First-principles data

* bare Ru(0001), ordered monolayer of the thiol C12H10S (R-SH → RS* + ½ H2, R = biphenyl-4-yl), 3.97 molecules per nm², 2 per cell: optB88-vdW on rev-vdW-DF2 geometries (remark: this kind of calculation missed its lab check; such changes were mostly too negative; noisy by about 0.05 eV) work function change upon coating -1.81 eV
* 4H-SiC, substitutional Zn on the Si site, 4H, charge state +1, S = 3/2, hexagonal Si site, approximately C_3v symmetry: HSE06 hybrid DFT (remark: such values missed their lab check; not corrected for spin contamination; values under 150 MHz may be the supercell's) spin-spin dipolar zero-field splitting parameter D 72 MHz, absolute value of the rhombic ZFS parameter E (spin-spin part) 0.00 MHz
* Mn + Mo system (two neutral atoms in free space), lowest-lying state found, unrestricted orbitals: scalar-relativistic r2SCAN ⟨S²⟩ at 1.2 Å 0.98, ⟨S²⟩ at 1.3 Å 1.03, ⟨S²⟩ at 1.4 Å 0.97, ⟨S²⟩ at 1.5 Å 0.90, ⟨S²⟩ at 1.6 Å 1.10, ⟨S²⟩ at 1.8 Å 2.02
* the reaction Ta(NH3)I2* → TaI2* + NH3* on N-terminated ε-TaN(10-11): r2SCAN+rVV10//rev-vdW-DF2 (remark: the same calculation in rev-vdW-DF2 missed its lab check) activation barrier relative to the adsorbed reactant 1.28 eV
* the gas-phase dissociative ionization e⁻ + W(CO)3 → W(CO)2⁺ + CO + 2 e⁻: CCSD(T)//ωB97X-D3(BJ) (remark: not checked against measurements; a large triples correction; a ground state's spin is unsure) thermodynamic energy threshold E_thr at 0 K 10.11 eV
* Ir (Fm-3m): r2SCAN meta-GGA (remark: not checked against measurements) formation energy of an Ir Frenkel pair (isolated vacancy and interstitial) 10.35 eV
* cluster of 6 Co atoms on TiN(111) where the next N layer is replaced in full by F, lowest total energy among the structures sampled, no cluster-surface reaction: RPBE (remark: the same calculation in r2SCAN+rVV10 missed its lab check; a larger cell may hold a lower, longer shape; rests on an intact structure that is metastable against reacting with the surface; an idealized termination) Eb/n relative to isolated adatoms (positive = attractive) 1.65 eV, reaction energy for cluster(N) → cluster(N−1) + isolated adatom, all adsorbed 3.07 eV, energy per atom above the bulk-metal reference 1.95 eV, average binding energy per atom of the supported cluster, free-atom reference (positive = bound) 2.40 eV, E_frag (4 + 2 atoms, fragments adsorbed) 4.52 eV, E_frag (3 + 3 atoms, fragments adsorbed) 5.02 eV
* clean GaAs(001)(2×4)-β2, reaction H2S(g) → SH* + H* (dissociative adsorption) at the two atoms of one dimer (bare As and bare As), dimer in the top layer, surface cell of 2.55 nm²: transition-state theory on RPBE//r2SCAN+rVV10 (remark: r2SCAN+rVV10 missed its lab check on barriers; the saddle may be that of another motion) log10 of the gas-surface reaction rate in s⁻¹ per free site at a reactant gas pressure of 1 Torr and 400 °C -5.8, log10 of the gas-surface reaction rate in s⁻¹ per free site at a reactant gas pressure of 1 Torr and 550 °C -4.3, log10 of the gas-surface reaction rate in s⁻¹ per free site at a reactant gas pressure of 1 Torr and 700 °C -3.3, log10[k(400 °C)/s⁻¹], starting from an intermediate 1.8, log10[k(550 °C)/s⁻¹], starting from an intermediate 3.7, log10[k(700 °C)/s⁻¹], starting from an intermediate 5.0